Calculated properties

Crystal & Space group & Case & Theory & Remark & Result \\
\hline
Pt3Ag & I4/mmm & - & DFT (PBEsol) & - & density of states within about 0.4 eV of the Fermi level 1.090 states/eV per atom \\
Ti$_4$SiC$_2$Sb & P$\bar{6}$m2 & neutral missing carbon atom, periodic cell with 32 atoms & r2SCAN meta-GGA & - & density of states within about 0.4 eV of the Fermi level 0.555 states/eV per atom \\
Nb$_3$WSe$_8$ & - & neutral antisite tungsten on the niobium sublattice (site 3 of 3) in a sheet, periodic cell with 36 atoms & DFT (PBEsol) & - & density of states within about 0.4 eV of the Fermi level 0.576 states/eV per atom \\
Sc3S4 & P-1 & Br substituting for S (5-fold site), 1 in 16 & rMS-RPBEl & - & density of states within about 0.4 eV of the Fermi level 0.358 states/eV per atom \\
TaRh & P4/nmm & hafnium atom occupying a tantalum lattice site, substituted fraction x = 1/16 & r2SCAN meta-GGA & - & density of states within about 0.4 eV of the Fermi level 0.833 states/eV per atom \\
Mg$_3$Ga$_2$Al & Ibam & - & TASK & - & density of states within about 0.4 eV of the Fermi level 0.250 states/eV per atom \\
Rh$_2$CoAl$_4$ & P4/mmm & nickel atom occupying a rhodium lattice site (site 1 of 2), substituted fraction x = 1/8 & r2SCAN meta-GGA & - & density of states within about 0.4 eV of the Fermi level 0.344 states/eV per atom; spin polarisation near the Fermi level 32.67 %; net spin moment of the cell 3.25 μB; largest spin moment on one atom 1.038 μB \\
La2CrGa6 & Fm-3m & neutral La vacancy, 36-atom cell & DFT (PBEsol) & not the ground state & density of states within about 0.4 eV of the Fermi level 0.524 states/eV per atom; spin polarisation near the Fermi level 19.04 % \\
Ge$_3$Si$_7$C$_2$ & Cm & - & GFN1-xTB (tight binding) & - & density of states within about 0.4 eV of the Fermi level 0.083 states/eV per atom \\
VFe$_4$Al$_3$ & P4/mmm & indium atom occupying an aluminum lattice site (site 2 of 2), substituted fraction x = 1/12 & r2SCAN meta-GGA & - & density of states within about 0.4 eV of the Fermi level 0.546 states/eV per atom; largest spin moment on one atom 2.616 μB \\
Y$_2$IrRh & P4/mmm & - & r2SCAN meta-GGA & - & density of states within about 0.4 eV of the Fermi level 0.406 states/eV per atom \\
CrWN$_2$ & Cm & neutral native nitrogen interstitial, periodic cell with 32 atoms & DFT (PBEsol) & - & density of states within about 0.4 eV of the Fermi level 0.490 states/eV per atom; spin polarisation near the Fermi level 0.22 %; net spin moment of the cell 2.739 μB; largest spin moment on one atom 1.895 μB \\